Relaxed structures from a DFT study of O on N's site at the intrinsic stacking fault on (111) in AlN (F-43m)

They can include metastable forms, forms that only their symmetry keeps from distorting, and reference structures, such as a clean host or a free molecule. Many lattices were held, and may come from another functional. Learned potentials proposed many of the starting structures, and made any amorphous part.

A periodic cell with the fault and a point defect at one site (132 Al, 131 N and 1 O atoms, charge +1), relaxed in r2SCAN:
264
Lattice="9.2651 -5.3492 0 0 10.6984 0 0 0 27.6933" pbc="T T T"
Al 4.632 -2.674 0.022
Al 7.72 -2.674 0.022
Al 0 0 0.022
Al 3.088 0 0.021
Al 6.177 0.001 0.022
Al 1.544 2.675 0.022
Al 4.633 2.675 0.022
Al 7.721 2.675 0.022
Al 0 5.349 0.022
Al 3.088 5.349 0.022
Al 6.177 5.35 0.022
Al 1.544 8.023 0.022
N 4.632 -2.675 1.911
N 7.721 -2.675 1.911
N 0 0 1.911
N 3.088 0 1.91
N 6.177 0 1.911
N 1.544 2.674 1.91
N 4.633 2.675 1.911
N 7.721 2.675 1.911
N 0 5.349 1.911
N 3.088 5.349 1.911
N 6.177 5.349 1.911
N 1.544 8.024 1.911
Al 6.177 -3.566 2.543
Al 1.544 -0.891 2.543
Al 4.632 -0.891 2.543
Al 7.721 -0.891 2.543
Al 0 1.783 2.543
Al 3.088 1.783 2.543
Al 6.177 1.783 2.543
Al 1.544 4.458 2.543
Al 4.633 4.458 2.543
Al 7.721 4.458 2.543
Al 0 7.132 2.543
Al 3.088 7.132 2.543
N 6.177 -3.567 4.435
N 1.544 -0.892 4.435
N 4.633 -0.892 4.435
N 7.721 -0.892 4.435
N 0 1.783 4.435
N 3.089 1.783 4.435
N 6.177 1.783 4.435
N 1.544 4.457 4.435
N 4.633 4.457 4.435
N 7.721 4.457 4.435
N 0 7.132 4.435
N 3.088 7.132 4.435
Al 7.721 -4.458 5.063
Al 3.088 -1.783 5.063
Al 6.177 -1.784 5.063
Al 1.544 0.891 5.063
Al 4.633 0.891 5.063
Al 7.721 0.891 5.063
Al 0 3.566 5.063
Al 3.088 3.566 5.063
Al 6.177 3.566 5.063
Al 1.544 6.24 5.063
Al 4.633 6.24 5.063
Al 0 8.915 5.063
N 7.721 -4.459 6.958
N 3.089 -1.784 6.958
N 6.177 -1.784 6.958
N 1.544 0.891 6.958
N 4.633 0.891 6.958
N 7.721 0.891 6.958
N 0 3.565 6.958
N 3.088 3.565 6.958
N 6.177 3.565 6.958
N 1.544 6.24 6.958
N 4.633 6.24 6.958
N 0 8.915 6.958
Al 4.633 -2.675 7.582
Al 7.721 -2.676 7.582
Al 0 -0.001 7.583
Al 3.089 -0.001 7.582
Al 6.177 -0.001 7.582
Al 1.544 2.674 7.582
Al 4.632 2.674 7.582
Al 7.721 2.674 7.582
Al 0 5.348 7.582
Al 3.088 5.348 7.582
Al 6.177 5.348 7.582
Al 1.544 8.023 7.582
N 4.633 -2.676 9.481
N 7.722 -2.676 9.481
N 0 -0.001 9.482
N 3.088 -0.001 9.482
N 6.177 -0.001 9.481
N 1.544 2.673 9.482
N 4.632 2.673 9.481
N 7.721 2.673 9.481
N 0 5.348 9.481
N 3.088 5.348 9.481
N 6.177 5.348 9.481
N 1.544 8.023 9.481
Al 1.544 -0.893 10.103
Al 4.633 -0.893 10.102
Al 7.721 -0.893 10.102
Al 0 1.782 10.103
Al 3.088 1.782 10.103
Al 6.177 1.782 10.102
Al 1.544 4.457 10.102
Al 4.633 4.456 10.102
Al 7.721 4.456 10.102
Al 0 7.131 10.102
Al 3.089 7.131 10.102
Al 6.177 7.131 10.102
N 1.544 -0.892 12.006
N 4.633 -0.893 12.004
N 7.722 -0.893 12.003
N 0.001 1.781 12.007
N 3.088 1.781 12.006
N 6.177 1.782 12.003
N 1.544 4.456 12.004
N 4.632 4.456 12.003
N 7.721 4.456 12.004
N 0 7.132 12.003
N 3.089 7.132 12.003
N 6.177 7.131 12.003
Al 6.177 -1.784 12.62
Al 1.544 0.89 12.623
Al 4.633 0.89 12.621
Al 7.721 0.89 12.62
Al 0 3.566 12.621
Al 3.089 3.566 12.621
Al 6.176 3.565 12.62
Al 1.545 6.24 12.62
Al 4.633 6.239 12.62
Al 7.72 6.239 12.621
Al 0 8.914 12.621
Al 3.089 8.914 12.621
N 7.721 -4.458 14.515
N 6.177 -1.784 14.511
N 1.544 0.891 14.524
N 4.632 0.891 14.515
N 7.721 0.891 14.511
N 0 3.565 14.515
N 3.089 3.565 14.515
N 6.177 3.565 14.511
N 1.544 6.24 14.511
N 4.633 6.24 14.511
N 0.001 8.914 14.515
N 3.088 8.914 14.515
Al 6.175 -3.566 15.117
Al 9.261 -3.565 15.113
Al 4.634 -0.893 15.116
Al 7.719 -0.891 15.116
Al 3.093 1.785 15.113
Al 6.179 1.783 15.116
Al 1.544 4.458 15.116
Al 4.634 4.458 15.116
Al 7.72 4.456 15.116
Al 0 7.129 15.116
Al 3.089 7.129 15.117
Al 1.544 9.801 15.113
N 6.178 -3.566 17.009
N 1.544 -0.888 17.023
N 4.632 -0.892 17.009
N 7.721 -0.893 17.009
N 0.003 1.781 17.023
N 3.085 1.781 17.023
N 6.176 1.783 17.009
N 1.544 4.457 17.009
N 4.632 4.456 17.009
N 7.721 4.457 17.009
N 0.001 7.132 17.009
N 3.088 7.132 17.009
Al 1.544 0.891 17.539
Al 6.177 -1.784 17.617
Al 9.264 -1.775 17.613
Al 4.64 0.888 17.612
Al 7.721 0.891 17.615
Al 3.09 3.574 17.612
Al 6.176 3.565 17.617
Al 9.259 3.56 17.612
Al 1.544 6.241 17.617
Al 4.633 6.24 17.615
Al 7.713 6.237 17.612
Al 3.095 8.91 17.612
N 7.736 -4.454 19.512
N 3.077 -1.772 19.512
N 6.174 -1.781 19.514
O 1.544 0.891 19.514
N 4.617 0.896 19.512
N 7.721 0.891 19.513
N 0.004 3.55 19.512
N 3.084 3.551 19.512
N 6.18 3.568 19.515
N 1.544 6.237 19.515
N 4.633 6.241 19.513
N 0.011 8.927 19.512
Al 7.713 -2.67 20.149
Al 6.18 0 20.145
Al 9.263 0.002 20.145
Al 4.641 2.679 20.149
Al 7.72 2.672 20.145
Al 6.174 5.35 20.145
Al 3.09 5.351 20.145
Al 1.544 8.014 20.15
Al 4.634 8.021 20.145
Al 3.14 -0.03 20.164
Al 1.544 2.735 20.164
Al 9.213 5.319 20.164
N 4.628 -2.672 22.033
N 7.719 -2.673 22.035
N 0.012 0.007 22.022
N 3.076 0.007 22.022
N 6.172 0.003 22.033
N 1.544 2.661 22.022
N 4.634 2.676 22.034
N 7.725 2.677 22.033
N -0.001 5.344 22.033
N 3.088 5.344 22.033
N 6.181 5.352 22.033
N 1.544 8.022 22.035
Al 6.173 -3.564 22.673
Al 9.258 -3.562 22.676
Al 4.634 -0.892 22.673
Al 7.717 -0.89 22.673
Al 3.095 1.788 22.676
Al 6.18 1.785 22.673
Al 1.544 4.46 22.673
Al 4.636 4.46 22.673
Al 7.719 4.457 22.673
Al 0 7.129 22.673
Al 3.088 7.129 22.673
Al 1.544 9.799 22.676
N 6.175 -3.564 24.557
N 1.544 -0.891 24.555
N 4.629 -0.889 24.554
N 7.719 -0.891 24.557
N 0 1.783 24.555
N 3.088 1.783 24.555
N 6.178 1.785 24.557
N 1.544 4.454 24.555
N 4.634 4.458 24.557
N 7.724 4.46 24.554
N 0 7.131 24.557
N 3.088 7.131 24.557
Al 7.719 -4.456 25.195
Al 6.175 -1.782 25.194
Al 9.263 -1.782 25.195
Al 1.544 0.892 25.195
Al 4.634 0.893 25.195
Al 7.721 0.892 25.195
Al 3.09 3.567 25.195
Al 6.178 3.567 25.194
Al 1.544 6.239 25.194
Al 4.632 6.241 25.195
Al 0 8.914 25.195
Al 3.088 8.914 25.195
N 7.721 -4.457 27.08
N 3.088 -1.783 27.08
N 6.175 -1.782 27.08
N 1.544 0.892 27.079
N 4.632 0.892 27.08
N 7.721 0.892 27.081
N 0 3.566 27.08
N 3.089 3.566 27.08
N 6.178 3.567 27.08
N 1.544 6.24 27.08
N 4.632 6.241 27.081
N 0 8.916 27.08

A periodic cell with the fault and a point defect at one site (132 Al, 131 N and 1 O atoms, charge +1), relaxed in r2SCAN:
264
Lattice="9.2651 -5.3492 0 0 10.6984 0 0 0 27.6933" pbc="T T T"
Al 7.713 -2.67 0.021
Al 3.14 -0.031 0.037
Al 6.179 0 0.016
Al 9.263 0.002 0.016
Al 1.544 2.736 0.037
Al 4.64 2.679 0.021
Al 7.719 2.671 0.016
Al 6.173 5.349 0.016
Al 9.211 5.318 0.037
Al 3.09 5.352 0.016
Al 1.544 8.014 0.021
Al 4.633 8.02 0.016
N 7.719 -2.674 1.906
N 0.011 0.006 1.895
N 3.077 0.006 1.895
N 6.172 0.002 1.904
N 1.544 2.66 1.895
N 4.634 2.675 1.906
N 7.725 2.676 1.904
N 0 5.344 1.904
N 3.089 5.344 1.904
N 6.181 5.351 1.904
N 1.544 8.021 1.906
N 4.628 8.025 1.904
Al 6.174 -3.565 2.545
Al 9.257 -3.563 2.548
Al 4.635 -0.894 2.545
Al 7.718 -0.89 2.544
Al 3.096 1.787 2.548
Al 6.18 1.784 2.544
Al 1.544 4.46 2.545
Al 4.636 4.459 2.544
Al 7.718 4.455 2.545
Al 0 7.128 2.544
Al 3.088 7.128 2.544
Al 1.544 9.797 2.548
N 6.176 -3.566 4.429
N 1.544 -0.892 4.427
N 4.629 -0.89 4.427
N 7.72 -0.892 4.429
N 0 1.782 4.427
N 3.088 1.782 4.427
N 6.178 1.783 4.429
N 1.544 4.453 4.426
N 4.634 4.457 4.429
N 7.724 4.459 4.427
N 0.001 7.13 4.429
N 3.088 7.13 4.429
Al 7.72 -4.457 5.067
Al 6.175 -1.783 5.067
Al 9.263 -1.783 5.067
Al 1.544 0.891 5.067
Al 4.634 0.892 5.067
Al 7.721 0.891 5.067
Al 3.09 3.566 5.067
Al 6.178 3.566 5.066
Al 1.544 6.238 5.066
Al 4.633 6.24 5.067
Al 0.001 8.913 5.067
Al 3.088 8.913 5.067
N 7.721 -4.458 6.952
N 3.088 -1.784 6.952
N 6.176 -1.783 6.952
N 1.545 0.891 6.952
N 4.633 0.891 6.952
N 7.721 0.891 6.953
N 0 3.565 6.952
N 3.089 3.565 6.952
N 6.178 3.566 6.952
N 1.545 6.239 6.952
N 4.633 6.24 6.953
N 0.001 8.915 6.952
Al 4.633 -2.675 7.588
Al 7.721 -2.675 7.587
Al 0 -0.001 7.587
Al 3.089 0 7.587
Al 6.177 0 7.588
Al 1.545 2.674 7.587
Al 4.634 2.675 7.587
Al 7.722 2.674 7.587
Al 0 5.349 7.588
Al 3.089 5.349 7.587
Al 6.177 5.349 7.587
Al 1.545 8.023 7.587
N 4.633 -2.674 9.477
N 7.721 -2.674 9.476
N 0 0 9.476
N 3.089 0 9.476
N 6.177 0 9.477
N 1.545 2.675 9.476
N 4.633 2.675 9.476
N 7.721 2.675 9.477
N 0.001 5.349 9.476
N 3.089 5.349 9.476
N 6.177 5.349 9.477
N 1.545 8.024 9.476
Al 6.177 -3.566 10.108
Al 1.545 -0.891 10.108
Al 4.633 -0.891 10.108
Al 7.721 -0.891 10.108
Al 0 1.783 10.108
Al 3.089 1.783 10.108
Al 6.177 1.783 10.108
Al 1.545 4.458 10.108
Al 4.633 4.458 10.108
Al 7.721 4.458 10.108
Al 0.001 7.132 10.108
Al 3.089 7.132 10.108
N 6.177 -3.565 12
N 1.545 -0.891 12
N 4.633 -0.891 12
N 7.721 -0.891 12
N 0 1.784 12
N 3.089 1.784 12
N 6.177 1.784 12
N 1.545 4.458 12
N 4.633 4.458 12
N 7.721 4.458 12
N 0 7.133 12
N 3.089 7.133 12
Al 7.721 -4.457 12.628
Al 3.089 -1.782 12.628
Al 6.177 -1.782 12.628
Al 1.545 0.892 12.627
Al 4.633 0.892 12.628
Al 7.721 0.892 12.628
Al 0.001 3.567 12.628
Al 3.089 3.567 12.628
Al 6.177 3.567 12.628
Al 1.545 6.241 12.628
Al 4.633 6.241 12.628
Al 0 8.916 12.628
N 7.721 -4.457 14.512
N 3.089 -1.782 14.512
N 6.177 -1.782 14.512
N 1.544 0.893 14.512
N 4.633 0.893 14.512
N 7.721 0.892 14.512
N 0 3.567 14.512
N 3.089 3.567 14.512
N 6.177 3.567 14.512
N 1.544 6.242 14.512
N 4.633 6.242 14.512
N 0 8.916 14.512
Al 6.177 -3.565 15.126
Al 1.544 -0.89 15.126
Al 4.633 -0.891 15.126
Al 7.721 -0.891 15.126
Al 0 1.784 15.126
Al 3.088 1.784 15.126
Al 6.177 1.784 15.126
Al 1.544 4.459 15.126
Al 4.633 4.459 15.126
Al 7.721 4.459 15.126
Al 0 7.133 15.126
Al 3.089 7.133 15.126
N 6.177 -3.565 17.013
N 1.544 -0.89 17.014
N 4.633 -0.891 17.014
N 7.721 -0.89 17.013
N 0 1.784 17.014
N 3.088 1.784 17.014
N 6.176 1.784 17.013
N 1.544 4.459 17.014
N 4.632 4.459 17.013
N 7.721 4.459 17.014
N 0 7.134 17.013
N 3.088 7.134 17.013
Al 7.721 -4.457 17.624
Al 3.088 -1.782 17.624
Al 6.177 -1.782 17.623
Al 1.544 0.893 17.624
Al 4.632 0.893 17.624
Al 7.721 0.893 17.623
Al 0 3.567 17.623
Al 3.088 3.567 17.624
Al 6.176 3.567 17.623
Al 1.544 6.242 17.623
Al 4.633 6.242 17.623
Al 0 8.917 17.623
N 7.721 -4.457 19.525
N 3.088 -1.782 19.525
N 6.177 -1.782 19.524
N 1.544 0.893 19.526
N 4.632 0.892 19.525
N 7.721 0.893 19.523
N 0 3.567 19.525
N 3.088 3.567 19.525
N 6.176 3.567 19.524
N 1.544 6.243 19.524
N 4.632 6.242 19.523
N 0 8.917 19.524
Al 4.633 -2.674 20.14
Al 7.721 -2.674 20.141
Al -0.001 0.001 20.141
Al 3.088 0.001 20.141
Al 6.177 0.001 20.14
Al 1.544 2.676 20.141
Al 4.632 2.675 20.141
Al 7.72 2.675 20.14
Al 6.176 5.35 20.14
Al 0 5.351 20.14
Al 3.088 5.351 20.14
Al 1.544 8.025 20.141
N 4.632 -2.674 22.042
N 7.721 -2.674 22.046
N 0 0.001 22.048
N 3.087 0.001 22.048
N 6.177 0.001 22.042
N 1.544 2.675 22.048
N 4.631 2.675 22.046
N 7.72 2.675 22.042
N 6.176 5.35 22.042
N -0.001 5.351 22.042
N 3.088 5.351 22.042
N 1.544 8.026 22.046
Al 6.175 -3.566 22.658
Al 9.263 -3.564 22.655
Al 4.635 -0.892 22.658
Al 7.721 -0.889 22.658
Al 3.09 1.785 22.655
Al 6.177 1.783 22.658
Al 9.263 1.783 22.658
Al 1.544 4.462 22.657
Al 4.632 4.46 22.658
Al 7.718 4.457 22.657
Al 3.089 7.133 22.658
Al 1.544 9.806 22.655
N 6.178 -3.566 24.562
N 1.543 -0.885 24.578
N 4.632 -0.892 24.561
N 7.722 -0.892 24.562
N 0.004 1.78 24.578
N 3.083 1.78 24.578
N 6.175 1.783 24.562
N 1.544 4.458 24.561
N 4.631 4.457 24.562
N 7.72 4.458 24.561
N 0 7.134 24.562
N 3.088 7.134 24.562
Al 1.543 0.892 25.114
Al 3.094 -1.787 25.177
Al 6.177 -1.784 25.18
Al 4.639 0.888 25.177
Al 7.72 0.892 25.179
Al -0.001 3.574 25.177
Al 3.088 3.574 25.177
Al 6.175 3.566 25.18
Al 9.257 3.562 25.177
Al 1.544 6.243 25.18
Al 4.632 6.241 25.179
Al 7.713 6.237 25.177
N 7.736 -4.454 27.077
N 3.077 -1.772 27.077
N 6.173 -1.782 27.079
O 1.544 0.891 27.082
N 4.616 0.895 27.077
N 7.72 0.891 27.077
N 0.004 3.55 27.077
N 3.083 3.55 27.077
N 6.179 3.567 27.078
N 1.544 6.237 27.078
N 4.632 6.24 27.077
N 0.011 8.927 27.077

A periodic cell with the fault and a point defect at one site (132 Al, 131 N and 1 O atoms, charge +1), relaxed in r2SCAN:
264
Lattice="9.2651 -5.3492 0 0 10.6984 0 0 0 27.6933" pbc="T T T"
Al 4.635 -2.676 0.008
Al 7.722 -2.667 0.005
Al 3.097 -0.004 0.005
Al 6.178 0 0.007
Al 1.546 2.682 0.005
Al 4.632 2.673 0.008
Al 7.715 2.67 0.005
Al 3.09 5.349 0.007
Al 6.171 5.345 0.005
Al 0.001 5.351 0.008
Al 1.552 8.019 0.005
N 4.631 -2.673 1.906
N 7.726 -2.69 1.905
O 0.002 -0.001 1.911
N 3.073 0.003 1.905
N 6.178 0 1.905
N 1.541 2.659 1.905
N 4.636 2.676 1.906
N 7.733 2.686 1.905
N 0.001 5.346 1.906
N 3.089 5.349 1.905
N 6.194 5.353 1.905
N 1.534 8.035 1.905
Al 6.17 -3.562 2.543
Al 4.637 -0.892 2.538
Al 7.72 -0.889 2.538
Al 3.097 1.787 2.542
Al 6.176 1.78 2.538
Al 1.547 4.46 2.538
Al 4.63 4.458 2.538
Al 0.001 7.123 2.542
Al 3.091 7.129 2.538
Al 1.598 -0.922 2.559
Al 0.001 1.845 2.559
Al 7.668 4.426 2.559
N 6.175 -3.565 4.427
N 1.533 -0.885 4.416
N 4.629 -0.889 4.425
N 7.721 -0.896 4.425
N 0.001 1.77 4.417
N 3.091 1.784 4.427
N 6.182 1.785 4.425
N 1.545 4.453 4.425
N 4.637 4.46 4.425
N 7.733 4.464 4.417
N 0.001 7.13 4.427
N 3.085 7.134 4.425
Al 7.714 -4.453 5.069
Al 3.091 -1.785 5.066
Al 6.174 -1.781 5.065
Al 1.552 0.896 5.069
Al 4.636 0.893 5.065
Al 7.722 0.888 5.065
Al 0.001 3.569 5.066
Al 3.092 3.568 5.065
Al 6.175 3.565 5.066
Al 1.545 6.237 5.065
Al 4.63 6.243 5.065
Al 0.001 8.907 5.069
N 7.721 -4.458 6.948
N 3.085 -1.781 6.947
N 6.175 -1.783 6.95
N 1.544 0.891 6.948
N 4.634 0.893 6.949
N 7.722 0.89 6.95
N 0 3.562 6.947
N 3.09 3.566 6.95
N 6.18 3.568 6.947
N 1.544 6.239 6.95
N 4.632 6.242 6.95
N 0 8.915 6.948
Al 4.631 -2.674 7.587
Al 7.719 -2.674 7.587
Al 0 0 7.587
Al 3.09 0.001 7.587
Al 6.177 0 7.588
Al 1.546 2.675 7.587
Al 4.634 2.675 7.587
Al 7.722 2.673 7.587
Al 0 5.347 7.587
Al 3.089 5.349 7.588
Al 6.176 5.35 7.587
Al 1.544 8.022 7.587
N 4.632 -2.674 9.473
N 7.721 -2.675 9.473
N 0 0 9.472
N 3.088 0 9.473
N 6.177 0 9.474
N 1.545 2.674 9.473
N 4.634 2.675 9.473
N 7.721 2.674 9.473
N 0 5.348 9.473
N 3.088 5.349 9.474
N 6.177 5.349 9.473
N 1.544 8.023 9.473
Al 6.176 -3.566 10.109
Al 1.544 -0.892 10.108
Al 4.633 -0.891 10.109
Al 7.721 -0.892 10.109
Al 0 1.783 10.108
Al 3.089 1.783 10.109
Al 6.177 1.783 10.109
Al 1.545 4.457 10.109
Al 4.633 4.458 10.109
Al 7.721 4.457 10.108
Al 0 7.131 10.109
Al 3.088 7.132 10.109
N 6.176 -3.566 11.997
N 1.544 -0.892 11.997
N 4.632 -0.892 11.997
N 7.721 -0.892 11.997
N 0 1.783 11.997
N 3.089 1.783 11.997
N 6.177 1.783 11.997
N 1.544 4.457 11.997
N 4.633 4.458 11.997
N 7.721 4.458 11.997
N 0 7.132 11.997
N 3.088 7.132 11.997
Al 7.721 -4.458 12.628
Al 3.088 -1.783 12.629
Al 6.177 -1.783 12.629
Al 1.544 0.891 12.628
Al 4.633 0.891 12.629
Al 7.721 0.891 12.629
Al 0 3.566 12.629
Al 3.088 3.566 12.629
Al 6.177 3.566 12.629
Al 1.544 6.24 12.629
Al 4.632 6.241 12.629
Al 0 8.915 12.628
N 7.721 -4.458 14.51
N 3.088 -1.783 14.51
N 6.177 -1.783 14.51
N 1.544 0.891 14.51
N 4.633 0.891 14.51
N 7.721 0.891 14.51
N 0 3.566 14.51
N 3.088 3.566 14.51
N 6.177 3.566 14.51
N 1.544 6.24 14.51
N 4.633 6.241 14.51
N 0 8.915 14.51
Al 6.177 -3.566 15.128
Al 1.544 -0.892 15.128
Al 4.633 -0.892 15.128
Al 7.721 -0.892 15.128
Al 0 1.783 15.128
Al 3.088 1.783 15.128
Al 6.177 1.783 15.128
Al 1.544 4.457 15.128
Al 4.633 4.457 15.128
Al 7.721 4.457 15.128
Al 0 7.132 15.128
Al 3.088 7.132 15.128
N 6.177 -3.567 17.013
N 1.544 -0.892 17.013
N 4.633 -0.892 17.013
N 7.721 -0.892 17.013
N 0 1.783 17.013
N 3.088 1.783 17.013
N 6.177 1.783 17.013
N 1.544 4.457 17.013
N 4.633 4.457 17.013
N 7.721 4.457 17.013
N 0 7.132 17.013
N 3.089 7.132 17.013
Al 7.721 -4.458 17.627
Al 3.089 -1.783 17.627
Al 6.177 -1.784 17.627
Al 1.544 0.891 17.627
Al 4.633 0.891 17.627
Al 7.721 0.891 17.627
Al 0 3.566 17.627
Al 3.088 3.566 17.627
Al 6.177 3.566 17.627
Al 1.544 6.241 17.627
Al 4.633 6.24 17.627
Al 0 8.915 17.627
N 7.722 -4.458 19.525
N 3.089 -1.784 19.525
N 6.178 -1.784 19.524
N 1.545 0.891 19.525
N 4.633 0.891 19.524
N 7.721 0.892 19.524
N 0.001 3.566 19.525
N 3.089 3.566 19.524
N 6.177 3.566 19.525
N 1.545 6.241 19.524
N 4.634 6.24 19.524
N 0.001 8.915 19.525
Al 4.634 -2.675 20.144
Al 7.722 -2.675 20.145
Al 0.001 0 20.145
Al 3.089 -0.001 20.145
Al 6.177 0 20.144
Al 1.545 2.674 20.145
Al 4.633 2.674 20.144
Al 7.721 2.674 20.145
Al 0.001 5.349 20.144
Al 3.089 5.349 20.144
Al 6.178 5.349 20.145
Al 1.545 8.024 20.145
N 4.635 -2.676 22.045
N 7.722 -2.675 22.046
N 0.001 0 22.047
N 3.089 -0.001 22.046
N 6.178 0 22.044
N 1.545 2.674 22.046
N 4.633 2.674 22.045
N 7.722 2.675 22.046
N 0.001 5.35 22.045
N 3.089 5.349 22.044
N 6.178 5.348 22.046
N 1.545 8.024 22.046
Al 6.178 -3.567 22.663
Al 1.546 -0.892 22.663
Al 4.634 -0.892 22.662
Al 7.722 -0.891 22.662
Al 0.001 1.783 22.663
Al 3.089 1.782 22.663
Al 6.177 1.782 22.662
Al 1.545 4.458 22.662
Al 4.633 4.457 22.662
Al 7.722 4.457 22.663
Al 0.001 7.132 22.663
Al 3.09 7.131 22.662
N 6.179 -3.567 24.569
N 1.545 -0.892 24.57
N 4.634 -0.892 24.564
N 7.722 -0.892 24.564
N 0.001 1.782 24.57
N 3.088 1.782 24.569
N 6.178 1.782 24.564
N 1.545 4.458 24.564
N 4.633 4.457 24.564
N 7.723 4.458 24.57
N 0.001 7.133 24.569
N 3.09 7.132 24.564
Al 7.72 -4.457 25.177
Al 3.092 -1.785 25.18
Al 6.178 -1.782 25.181
Al 1.547 0.892 25.177
Al 4.635 0.89 25.18
Al 7.721 0.891 25.18
Al 0.001 3.569 25.18
Al 3.089 3.567 25.18
Al 6.175 3.564 25.18
Al 1.547 6.24 25.18
Al 4.633 6.239 25.18
Al 0.001 8.913 25.177
N 7.727 -4.461 27.099
N 3.09 -1.784 27.083
N 6.179 -1.784 27.083
N 1.54 0.888 27.099
N 4.632 0.891 27.083
N 7.722 0.893 27.083
N 0.001 3.566 27.083
N 3.088 3.565 27.083
N 6.177 3.566 27.083
N 1.545 6.242 27.083
N 4.635 6.24 27.083
N 0.001 8.921 27.099
Al 0.001 0 27.637
